Calculated properties

Q: What does r²SCAN+rVV10 give for SrPb₂S₃ (Immm)?
A: The electron density of states mass is 0.86 m_e, the effective density of conduction states at 300 K is 2e+19 per cm³, the distance to the next conduction band is 0.22 eV, the hole mass is 0.31 m_e, the hole density of states mass is 0.51 m_e and the effective density of valence states at 300 K is 9e+18 per cm³.